Simulation summary

RbCr2F12 (P1) was studied in r²SCAN+U+rVV10, where its electrons per atom (filled shells, Rb 4p) equals 6.0, its band centre from the Fermi level (filled shells, Rb 4p) equals -7.36 eV, its electrons per atom (filled shells, Cr 3d) equals 3.6, its band centre from the Fermi level (filled shells, Cr 3d) equals -5.24 eV, its electrons per atom (filled shells, F 2p) equals 5.4 and its band centre from the Fermi level (filled shells, F 2p) equals -3.24 eV. Within r²SCAN, CoGa2Al6 (P-62m) is found to have an electrons per atom (filled shells, Co 3d) of 8.1, a band centre from the Fermi level (filled shells, Co 3d) of -1.97 eV, an electrons per atom (filled shells, Ga 4s) of 1.1, a band centre from the Fermi level (filled shells, Ga 4s) of -6.41 eV, an electrons per atom (filled shells, Ga 4p) of 2.4 and a band centre from the Fermi level (filled shells, Ga 4p) of -3.54 eV. Within r²SCAN, NaZn2(HPO4)(PO4) (P-1) is found to have an electrons per atom (filled shells, Zn 3d) of 9.9, a band centre from the valence band top (filled shells, Zn 3d) of -3.81 eV, an electrons per atom (filled shells, H 1s) of 0.4, a band centre from the valence band top (filled shells, H 1s) of -7.69 eV, an electrons per atom (filled shells, P 3p) of 1.1 and a band centre from the valence band top (filled shells, P 3p) of -5.07 eV. Cr2Te3 (P-31c) was studied in r²SCAN, where its electrons per atom (filled shells, Cr 3d) equals 4.9, its band centre from the Fermi level (filled shells, Cr 3d) equals -2.23 eV, its electrons per atom (filled shells, Te 5s) equals 1.8, its band centre from the Fermi level (filled shells, Te 5s) equals -11.28 eV, its electrons per atom (filled shells, Te 5p) equals 4.4 and its band centre from the Fermi level (filled shells, Te 5p) equals -2.90 eV. Within r²SCAN, CaNiRhGa2 (I-4m2) is found to have an electrons per atom (filled shells, Ni 3d) of 8.9, a band centre from the Fermi level (filled shells, Ni 3d) of -1.75 eV, an electrons per atom (filled shells, Rh 4d) of 8.5, a band centre from the Fermi level (filled shells, Rh 4d) of -2.59 eV, an electrons per atom (filled shells, Ga 4s) of 1.3 and a band centre from the Fermi level (filled shells, Ga 4s) of -6.75 eV. Within r²SCAN, Rb3BiO3 (P213) is found to have an electrons per atom (filled shells, Rb 4p) of 6.0, a band centre from the valence band top (filled shells, Rb 4p) of -9.92 eV, an electrons per atom (filled shells, Bi 6s) of 1.4, a band centre from the valence band top (filled shells, Bi 6s) of -8.11 eV, an electrons per atom (filled shells, Bi 6p) of 1.8 and a band centre from the valence band top (filled shells, Bi 6p) of -2.28 eV. Within r²SCAN, Pd7ZnP2 (I4/mmm) is found to have an electrons per atom (filled shells, Pd 4d) of 9.2, a band centre from the Fermi level (filled shells, Pd 4d) of -3.35 eV, an electrons per atom (filled shells, Zn 3d) of 10, a band centre from the Fermi level (filled shells, Zn 3d) of -6.97 eV, an electrons per atom (filled shells, P 3p) of 3.5 and a band centre from the Fermi level (filled shells, P 3p) of -5.47 eV. Within r²SCAN+U, ZnNi2O3(O2) (C2/m) is found to have an electrons per atom (filled shells, Zn 3d) of 9.9, a band centre from the Fermi level (filled shells, Zn 3d) of -5.60 eV, an electrons per atom (filled shells, Ni 3d) of 8.1, a band centre from the Fermi level (filled shells, Ni 3d) of -3.69 eV, an electrons per atom (filled shells, O 2p) of 4.8 and a band centre from the Fermi level (filled shells, O 2p) of -4.26 eV. NaLaIn2Cl6 (R3) was studied in r²SCAN+rVV10, where its electrons per atom (filled shells, Cl 3p) equals 5.5 and its band centre from the valence band top (filled shells, Cl 3p) equals -2.28 eV. Within r²SCAN+U, Cs2UBr4F2 (C2/m) is found to have an electrons per atom (filled shells, Cs 5p) of 6.0, a band centre from the valence band top (filled shells, Cs 5p) of -7.56 eV, an electrons per atom (filled shells, U 6d) of 1.5, a band centre from the valence band top (filled shells, U 6d) of -3.63 eV, an electrons per atom (filled shells, U 5f) of 2.7 and a band centre from the valence band top (filled shells, U 5f) of -1.02 eV. Ca2Sc3Ge4 (Pnma) was studied in r²SCAN, where its electrons per atom (filled shells, Sc 3d) equals 1.8, its band centre from the Fermi level (filled shells, Sc 3d) equals -1.98 eV, its electrons per atom (filled shells, Ge 4s) equals 1.5, its band centre from the Fermi level (filled shells, Ge 4s) equals -8.58 eV, its electrons per atom (filled shells, Ge 4p) equals 3.5 and its band centre from the Fermi level (filled shells, Ge 4p) equals -2.38 eV. Rh2CuSn4 (R-3m) was studied in r²SCAN, where its electrons per atom (filled shells, Rh 4d) equals 8.5, its band centre from the Fermi level (filled shells, Rh 4d) equals -2.59 eV, its electrons per atom (filled shells, Cu 3d) equals 9.7, its band centre from the Fermi level (filled shells, Cu 3d) equals -3.22 eV, its electrons per atom (filled shells, Sn 5s) equals 1.4 and its band centre from the Fermi level (filled shells, Sn 5s) equals -7.51 eV. Within r²SCAN+rVV10, La[B(OH)4](SO4)·H2O (P-1) is found to have an electrons per atom (filled shells, B 2p) of 1.1, a band centre from the valence band top (filled shells, B 2p) of -4.94 eV, an electrons per atom (filled shells, S 3p) of 1.2, a band centre from the valence band top (filled shells, S 3p) of -5.94 eV, an electrons per atom (filled shells, O 2p) of 4.9 and a band centre from the valence band top (filled shells, O 2p) of -2.80 eV. Rb2AgEuF6 (P-1) was studied in r²SCAN, where its electrons per atom (filled shells, Rb 4p) equals 6.0, its band centre from the valence band top (filled shells, Rb 4p) equals -9.74 eV, its electrons per atom (filled shells, Ag 4d) equals 9.9, its band centre from the valence band top (filled shells, Ag 4d) equals -1.01 eV, its electrons per atom (filled shells, Eu 5d) equals 1.0 and its band centre from the valence band top (filled shells, Eu 5d) equals -4.24 eV. Sr5Cr3F19 (P1) was studied in r²SCAN+U, where its electrons per atom (filled shells, Cr 3d) equals 3.9, its band centre from the valence band top (filled shells, Cr 3d) equals -2.11 eV, its electrons per atom (filled shells, F 2p) equals 5.7 and its band centre from the valence band top (filled shells, F 2p) equals -3.45 eV. La8AuGa2 (C2/m) was studied in r²SCAN, where its electrons per atom (filled shells, La 5d) equals 2.3, its band centre from the Fermi level (filled shells, La 5d) equals -1.24 eV, its electrons per atom (filled shells, La 4f) equals 0.1, its band centre from the Fermi level (filled shells, La 4f) equals -0.89 eV, its electrons per atom (filled shells, Au 5d) equals 9.5 and its band centre from the Fermi level (filled shells, Au 5d) equals -5.16 eV. Within r²SCAN, ScRuPdAl (F-43m) is found to have an electrons per atom (filled shells, Al 3p) of 2.2 and a band centre from the Fermi level (filled shells, Al 3p) of -3.48 eV. Within r²SCAN, Ca6Pd2O (P21/c) is found to have an electrons per atom (filled shells, Pd 4d) of 9.7, a band centre from the Fermi level (filled shells, Pd 4d) of -2.97 eV, an electrons per atom (filled shells, O 2p) of 5.5 and a band centre from the Fermi level (filled shells, O 2p) of -4.80 eV. Within r²SCAN, Mn3RuS6 (R-3) is found to have an electrons per atom (filled shells, Mn 3d) of 5.3, a band centre from the Fermi level (filled shells, Mn 3d) of -3.65 eV, an electrons per atom (filled shells, Ru 4d) of 6.9, a band centre from the Fermi level (filled shells, Ru 4d) of -2.78 eV, an electrons per atom (filled shells, S 3p) of 4.6 and a band centre from the Fermi level (filled shells, S 3p) of -3.94 eV. Within r²SCAN, Hf2Fe2Ge2C (C2/m) is found to have an electrons per atom (filled shells, Hf 5d) of 3.1, a band centre from the Fermi level (filled shells, Hf 5d) of -3.38 eV, an electrons per atom (filled shells, Fe 3d) of 6.7, a band centre from the Fermi level (filled shells, Fe 3d) of -3.28 eV, an electrons per atom (filled shells, Ge 4s) of 1.3 and a band centre from the Fermi level (filled shells, Ge 4s) of -10.05 eV. CaLa7Sc8O24 (Pm) was studied in r²SCAN, where its electrons per atom (filled shells, La 5d) equals 1.2, its band centre from the Fermi level (filled shells, La 5d) equals -2.01 eV, its electrons per atom (filled shells, La 4f) equals 0.2, its band centre from the Fermi level (filled shells, La 4f) equals -1.11 eV, its electrons per atom (filled shells, Sc 3d) equals 1.2 and its band centre from the Fermi level (filled shells, Sc 3d) equals -2.01 eV. Within r²SCAN, ErRu2Ge2 (I4/mmm) is found to have an electrons per atom (filled shells, Ge 4p) of 2.8 and a band centre from the Fermi level (filled shells, Ge 4p) of -3.63 eV. Within r²SCAN, CaAl3AmO7 (P21) is found to have an electrons per atom (filled shells, Al 3p) of 0.7, a band centre from the valence band top (filled shells, Al 3p) of -4.83 eV, an electrons per atom (filled shells, Am 6d) of 1.1, a band centre from the valence band top (filled shells, Am 6d) of -4.21 eV, an electrons per atom (filled shells, Am 5f) of 6.2 and a band centre from the valence band top (filled shells, Am 5f) of -0.48 eV. BaCuGa (P213) was studied in r²SCAN, where its electrons per atom (filled shells, Ga 4p) equals 2.9 and its band centre from the Fermi level (filled shells, Ga 4p) equals -1.70 eV.